Calculated properties

- parallel-stacked bilayer WSi$_2$N$_4$ (AbBcBbA BcCaCcB), at +2% biaxial strain, sites lettered from the bottom, anions in capitals: DFT (LDA) (remark: not checked against measurements) interlayer spacing d (between the facing atomic planes) 2.974 Å, electrostatic potential step Δφ across the slab (vacuum above minus below) 182.6 mV, frequency of the shearing vibration between rigid layers 15.6 cm^-1, layer-breathing phonon frequency with the layers treated as rigid 24.3 cm^-1, V$_{top}$ − V$_{bottom}$ (mean electrostatic potential at each layer's atoms) 178.0 mV
- uncovered monoclinic ZrO$_2$ ($\bar{1}$11), etch step *ZrBr + HBr(g) → *ZrBr-Br + H (on 1 O), where Br is shared with Zr (HBr splitting its H-Br bond; once the site has reacted with 1 HBr), 1.33 nm² cell: RPBE//r²SCAN+rVV10 (remark: not checked against measurements; a barrierless path may exist; a higher saddle may lie on the way; the saddle covers only a later part of the step) E$_a$ (relative to an intermediate) 0.57 eV, apparent activation barrier relative to the separated reactants 0.01 eV
- 4H-SiC [P63mc], Ga on Si's site next to Ti on Si's site, 4H polytype, charge 0, spin 1/2, on the hexagonal site of Si and the quasi-cubic site of Si, about Cs symmetry, nucleus: Si with 4 C at 1.88 to 1.90 Å, 1.88 Å from the atom with the most spin, mean of 2 alike: r²SCAN on HSE06 geometries (remark: probably depends on the cell's size; rough, as it's sensitive to the k-mesh; the isotropic part lacks core polarization) ²⁹Si isotropic hf coupling (A$_{xx}$ + A$_{yy}$ + A$_{zz}$)/3 14.0 MHz, anisotropic ²⁹Si hyperfine constant b (A∥ = a + 2b) -2.16 MHz
- zinc-blende GaP, chromium incorporated on the gallium sublattice (Cr$_{\mathrm{Ga}}$), charge -1, 4 unpaired electrons, no free-carrier scattering, 1e20 defects/cm³: r²SCAN + T-matrix and Boltzmann transport (remark: this method missed its lab check on dopants that give free carriers; the defect's scattering is probably a little low; leaves out scattering by the defect's spin or reorientation; rough, as its electronic state depends on the k-points) lattice thermal conductivity at 300 K with defect scattering from force-constant changes only 22.5 W m-1 K-1
- the gas-phase protolysis ZrF4 + HBr → ZrBrF3 + HF: transition-state theory with Eckart tunneling on CCSD(T)//ωB97X-D3(BJ) (remark: the same calculation in ωB97M-V missed its lab check on rates; its basis overbinds saddles with such heavy atoms, so the barrier is probably too low) log₁₀ of the rate coefficient in cm³ molecule⁻¹ s⁻¹ at 100 °C in the high-pressure limit -15.2, log₁₀ of the rate coefficient in cm³ molecule⁻¹ s⁻¹ at 200 °C in the high-pressure limit -14.7, log₁₀ of the rate coefficient in cm³ molecule⁻¹ s⁻¹ at 300 °C in the high-pressure limit -14.3, log₁₀ of the rate coefficient in cm³ molecule⁻¹ s⁻¹ at 400 °C in the high-pressure limit -14.0
- bare (111)-oriented rhodium surface, ordered monolayer of the phosphonic acid C8H19O3P (R-PO(OH)2 → RPO3H* + ½ H2, R = octyl), 4.02 molecules per nm², 1 per cell: rev-vdW-DF2 (remark: not checked against measurements) ΔE$_{rxn}$ per molecule (vs uncoated surface + gas, negative if favourable) -2.08 eV, area-normalized reaction energy with respect to the uncoated substrate and the vapor (negative values favorable) -8.4 eV/nm², bare-substrate work function 5.46 eV
- sixth transition state in the aqueous cleavage of the Si-N bond of Si(NH2)2(OH)-NHSiH3 (a cluster model of silicon nitride) by OH⁻, 4 further explicit waters, etchant at 1 mol/L, associative path; at this point: Si-N breaks: B3LYP-D4/C-PCM r(Si–N_leaving) 2.301 Å, imaginary-mode frequency ν$_i$ (magnitude) 109 cm^-1
- bimolecular gas-phase addition step HF + WOF$_4$ → W(OH)F$_5$: r²SCAN-D4//ωB97X-D3(BJ) (remark: not checked against measurements) enthalpy change of the reaction at 298 K -58.0 kJ/mol
- amorphous In-Zn oxide (In:Zn = 1:2), O atom (bonded to 3 In and 1 Zn; 3.28 Å from the defect) at an O vacancy (charge 0; the missing O was bonded to 3 Zn; nearest metals Zn at 1.5 Å, Zn at 1.7 Å, Zn at 1.7 Å, Zn at 2.9 Å and Zn at 3.2 Å): LAK on r²SCAN geometries (remark: such values missed their lab check; a learned potential made the glass) C_Q(¹⁷O) -2.05 MHz
- HfO$_2$ [Pca2$_1$], oxygen self-interstitial (O$_{\mathrm{i}}$), net spin 0 μB at charge +2 and 1 μB at charge +1, in a metastable form at charge +1: DFT-HSE06 (remark: one charge is never the lowest (negative U)) charge-state transition level (1+/2+) referenced to the VBM 2.06 eV, charge-state transition level (1+/2+) under the CBM 4.03 eV
- SiH$_2$I$_2$ adsorbed on the Ru/Si-terminated (110) facet of RuSi with CsCl-type structure at an O precoverage of 12.3 per nm², 0.97 nm² cell: optB88-vdW//rev-vdW-DF2 (remark: the same calculation in rev-vdW-DF2 missed its lab check on clean surfaces; the surface itself rearranges; the layer rearranges into a lower form than its reference; it may split as it lands; the search may have missed a lower arrangement of the layer; may include a further rebuilding of the surface) adsorption energy E$_{ads}$ (negative = bound) -0.77 eV
- the aqueous cleavage of the Si-O bond of Si(OH)2F-OSi(OH)3 (a cluster model of SiO2) by HF, 1 further explicit water, etchant at 1 mol/L, an alternative to the lowest path found, associative path: DLPNO-CCSD(T)/CBS//B3LYP-D4 plus ωB97M-V/SMD solvation (remark: this method missed its lab check) Gibbs free energy barrier at 25 °C (largest rise from the reactants or any preceding minimum) 65.8 kJ/mol
- In-Ga-O in the amorphous phase (In:Ga at. ratio 2:1), O atom (bonded to 3 In; 3.23 Å from the defect) at interstitial H (charge +1; as a hydroxyl; nearest metals In at 2.5 Å, In at 2.6 Å, In at 2.8 Å, Ga at 2.8 Å and In at 3.1 Å): DFT-r2SCAN (remark: such values missed their lab check; a learned potential made the glass) C_Q(¹⁷O) 5.48 MHz, quadrupole asymmetry parameter η 0.59
- Ga-Zn-O in the amorphous phase (Ga:Zn at. ratio 2:1), O atom (bonded to 1 Ga and 2 Zn; 2.80 Å from the defect) at an O vacancy (charge 0; the missing O was bonded to 2 Ga and 1 Zn; nearest metals Ga at 1.5 Å, Ga at 1.6 Å, Zn at 3.3 Å, Ga at 3.3 Å and Ga at 3.5 Å): DFT-r2SCAN (remark: such values missed their lab check; a learned potential made the glass) C_Q(¹⁷O) 4.72 MHz, quadrupole asymmetry parameter η 0.86
- aqueous cleavage of the Si-H bond of SiH(CH3)2-H (a cluster model of hydrogen-rich SiC or SiCO) by HF, 3 further explicit waters, etchant at 1 mol/L, direct path with no adduct: ωB97M-V/SMD//B3LYP-D4 (remark: this method missed its lab check) contribution of the gas-phase electronic energy to Δ‡G at T = 25 °C 109.1 kJ/mol, continuum solvation correction ΔΔG_solv to the free-energy barrier at 25 °C -47.8 kJ/mol, zero-point component ΔE$_{ZPE}$ of the Gibbs activation energy at 25 °C -1.2 kJ/mol, thermal enthalpy term in the activation free energy at 25 °C -1.0 kJ/mol, entropy term (-TΔS) of the free energy barrier at 25 °C 48.0 kJ/mol
- amorphous phase of GeS$_2$, reaction Ge-S + HCl → Ge-Cl + H-S of one molecule with one Ge-S bond, at one 2.21 Å bond picked as typical, with the attacked Ge bonded to 4 S, and the leaving S to 2 Ge at an angle of 98° to the bond: PBE0-D3(BJ) on r²SCAN+rVV10 geometries (remark: not checked against measurements; a learned potential made the glass) E(pre-reaction complex) − E(empty glass) − E(free molecule) 0.16 eV
- adsorbate-free rutile-type SnO$_2$(110), ordered monolayer of the phosphonic acid C10H6F17O3P (R-PO(OH)2 → RPO3H* + H*, R = 1H,1H,2H,2H-perfluorodecyl, H* on a surface anion), 3.11 molecules per nm², 2 per cell: r²SCAN+rVV10 on rev-vdW-DF2 geometries (remark: not checked against measurements; sensitive to the slab's thickness; a proton has passed between the heads, so the equation gives their average form) ΔE$_{rxn}$ per molecule (vs uncoated surface + gas, negative if favourable) -4.32 eV
- reaction SiH3N(CH3)2* → N(CH3)2* + SiH3* on Si-terminated PtSi(011) (axes b < a < c) precovered with 3.8 CH3 per nm², 1.58 nm² cell: harmonic transition-state theory on rev-vdW-DF2 (remark: this method missed its lab check on clean surfaces' barriers; any barrier to entering the layer is left out; may be too fast, as any rise to the separated fragments isn't counted) decadic logarithm of the reactive sticking coefficient at 300 °C in the absence of blocking by the layer -0.8
- bare (010)-oriented β-Ga$_2$O$_3$ surface, surface Ga atom (bonded to 5 O; 1.7 Å below the adsorbate-free surface's top heavy atom) beside reacted TaCl5 (split into Cl4Ta (on Ga and O) and Cl (on Ga)), coverage 0.73 per nm²: r²SCAN on r²SCAN+rVV10 geometries (remark: the surface is metastable, as it has a lower form; other products may be lower) ground-state Bader charge of Ga 1.96 e, Bader charge on core-ionised Ga, counting the hole's positive charge 2.35 e
- otherwise clean InSb(110), reaction CH3* + H* → CH4(g) (recombinative desorption) at two top atoms that face each other across a trough (In-CH3 and Sb-H), 1.80 nm² cell: transition-state theory on ωB97M-V//r²SCAN+rVV10 (remark: r2SCAN+rVV10 missed its lab check on barriers) log10[k(300 °C)/s⁻¹] 1.6, log10[k(400 °C)/s⁻¹] 3.1, log10[k(500 °C)/s⁻¹] 4.3
- amorphous phase of In-Ga-Zn-O with 2:1:3 cation stoichiometry, In atom (with a share of the trapped electrons; neighbours O at 2.06, 2.18 and 2.19 Å; nearest metal In at 2.74 Å; 4.54 Å from the defect) at interstitial H (charge -1; as a hydroxyl; nearest metals Zn at 2.4 Å, Zn at 2.5 Å, Ga at 2.5 Å, In at 2.8 Å and Ga at 3.0 Å): DFT-r2SCAN (remark: a learned potential made the glass; metals trap two of the electrons, and in HSE06 such forms are almost never as stable as charge +1; includes a lasting rearrangement of the glass) change in s-orbital occupation in the atomic sphere relative to the same atom in the defect-free structure 0.12
- In_i near the a-HfO$_2$/a-InGaZn$_4$O$_7$ interface, 2.7 Å into the amorphous HfO2 from interface 1, bonded to 5 O at charge +3, bonded to 2 Hf + 3 O at charge +1, Fermi level at the VBM of amorphous InGaZn4O7, against tetragonal In: HISS (remark: one site in one model; not converged with the cell's size; a hybrid's energy for a metal is a doubtful reference; not checked against measurements) defect formation energy in charge state +3 -10.45 eV, defect formation energy in charge state +2 -4.98 eV
- Ga-Zn-O in the amorphous phase (Ga:Zn at. ratio 5:1), O atom (neighbours Ga at 1.89 Å (which has 4 O), Ga at 1.91 Å (4 O), Ga at 1.91 Å (4 O)), defect-free, quenched sample 4, 1 eV broadening, energy scale calibrated to ZnO's measured peak: r²SCAN with half a core hole (remark: such values missed their lab check; a learned potential made the glass) O K-edge onset energy (σ = 0.25 Mb) 533.47 eV, absorption-weighted mean photon energy ⟨E⟩ at the O K edge from 528 to 548 eV 539.05 eV, location of the 1st of 3 maxima in the O K-edge absorption cross-section 535.0 eV, energy of the 2nd of 3 maxima in the oxygen K-edge X-ray absorption spectrum 537.9 eV, hν at O K-edge XAS peak 3 of 3 545.4 eV
- reactant complex (RC) of the protolysis SiH$_2$IOH(g) + H$_2$O(g) → SiH$_2$(OH)$_2$(g) + HI(g), singlet: ωB97X-D3(BJ) entropy minus the summed entropies of the isolated reactants, all at 1 bar and 298 K -125.0 J/(mol K), Σq_Hirshfeld (atoms of reactant 1) -0.08 e
- SrZrO$_3$ (perovskite, 8 f.u.) with 1 Bi-for-Sr and 1 Na-for-Sr substitutions, lowest arrangement found, stress-free, space group P1, pseudocubic axes a ≤ b ≤ c, single domain at 0 K and fixed strain: DFT-PBEsol (remark: the same calculation in r2SCAN+rVV10 missed its lab check; functionals give different space groups; the cell is polar, so this may be a frozen ferroelectric's response) avg. static dielectric constant κ 51.4, ε$_a$(0) 48.1, static relative permittivity along the b axis 49.0, static dielectric constant along c 57.0
- Al$_5$W [P6$_3$22], pair made of a vacant tungsten site and an interstitial nitrogen atom (Va$_{\mathrm{W}}$–N$_{\mathrm{i}}$): RPBE + defect scattering theory (remark: not checked against measurements; only the initial slope, as a whole at.% may add far less) direction-averaged residual resistivity per atomic percent in the dilute limit 114 μΩ cm per at.%
- short-circuited W(110)/Hf$_{0.5}$Zr$_{0.5}$O$_2$(001)/W(110) capacitor with a polar Pca2_1 film, 8 cation planes thick, ordered alloy, bcc W strained to fit the film, abrupt single-domain model, polarization counted from cubic fluorite, with 1/2 O added for each outermost cation at its top interface, polarized toward the top interface: TASK on r²SCAN+rVV10 geometries (remark: not checked against measurements) Φ$_n$(top interface) − Φ$_n$(stoichiometric top interface) -0.61 eV
- Pca2₁ Hf$_{0.5}$Zr$_{0.5}$O$_2$ with Ca on 3.12% and W on 3.12% of the cation sites, stress-free, one quasi-random Hf15Zr15CaWO64 cell, uniform polarization reversal with the polar and spacer layers swapping roles: DFT-r2SCAN (remark: not checked against measurements) polarization reversal barrier 47.9 meV per formula unit, end-point energy difference of the switching path (final minus initial) at fixed dopant arrangement 0.4 meV per formula unit, half of the polarisation reversal 2P_s along the c-axis 50.5 μC/cm2
- amorphous Ga-Zn oxide (Ga:Zn = 1:5), Zn atom (bonded to 4 O; 2.78 Å from the defect) at interstitial H (charge -1; as a hydroxyl; nearest metals Ga at 2.4 Å, Zn at 2.6 Å, Zn at 2.7 Å, Zn at 2.8 Å and Zn at 2.8 Å): HSE06 on r²SCAN geometries (remark: such values missed their lab check; a learned potential made the glass; metals trap two of the electrons, and in HSE06 such forms are almost never as stable as charge +1; includes a lasting rearrangement of the glass) ⁶⁷Zn C_Q 27.9 MHz
- Hf(NH$_2$)I$_3$ adsorbed on the Hf/N-terminated HfN(100) surface: r²SCAN+rVV10//rev-vdW-DF2 (remark: the same calculation in rev-vdW-DF2 missed its lab check) E$_f$ (vs. Hf(s), HI(g), NH$_3$(g), H$_2$(g)) -10.09 eV
- Ru(0001) with no preadsorbed species, band of the wag of NH2 bonded to two Ru (2 modes per cell) at the reacting site after the step N2H4 → NH2* + NH2* (N2H4 dissociates at its N-N bond), 1.0 nm² cell: rev-vdW-DF2 (remark: such values missed their lab check in r2SCAN+rVV10; the product may have lower forms) intensity-weighted centroid of the harmonic frequencies 690 cm^-1
- aqueous cleavage of the Si-Si bond of SiH$_3$-SiH$_3$ (a cluster model of silicon) by water, 1 further explicit water, in pure water, direct path with no adduct: ωB97M-V/SMD//B3LYP-D4 (remark: this method missed its lab check; the change with temperature is unreliable) Gibbs free energy barrier at 80 °C (largest rise from the reactants or any preceding minimum) 160.9 kJ/mol, per-bond log10 TST rate (rate in s⁻¹) in water alone at T = 80 °C -10.9, Gibbs free energy barrier at 160 °C (largest rise from the reactants or any preceding minimum) 170.7 kJ/mol, per-bond log10 TST rate (rate in s⁻¹) in water alone at T = 160 °C -7.6